We ran harmonic transition-state theory on rev-vdW-DF2 on the reaction IrCp(CO)2* + O* → Ir(CO)2* + cyclo[CH(O)CHCHCHCH]* on Ir(111) precovered with 5.0 O per nm² (slab cell with a surface area of 1.61 nm²) (remark: this method missed its lab check on clean surfaces' barriers; an adsorbate's ring lies on the surface, and has nearly left its metal; the barrier may be too low, as DFT didn't follow the whole path; DFT didn't follow the whole path; may be too fast, as any rise to the separated fragments isn't counted) and found that its lg(kf/s⁻¹) at 200 °C, site-normalised, unit coverages is -0.9, its lg(kf/s⁻¹) at 300 °C, site-normalised, unit coverages is 1.7 and its lg(kf/s⁻¹) at 400 °C, site-normalised, unit coverages is 3.5.